Simulation summary

When the Σ37 (750)[001] symmetric tilt grain boundary in bcc W is calculated with r2SCAN, the min. W-W interatomic distance, d_min is 2.49 Å.